Simulation summary

crystal, system, method, remark, isotropic part of the ¹⁹⁷Au hyperfine tensor [MHz], ¹⁹⁷Au anisotropic hyperfine coupling b (A_∥ = a + 2b) [MHz]
GaP (gallium(III) phosphide), "Au_{Ga}, charge +1, spin 3/2, about Td symmetry, nucleus: Au with 4 P at 2.42 Å, part of the defect and with the most spin", r2SCAN on HSE06 geometries, "transition-metal guests' couplings missed their lab check; the ground state is unsure; the orbital term is left out, and may be large", -45.6, 0.00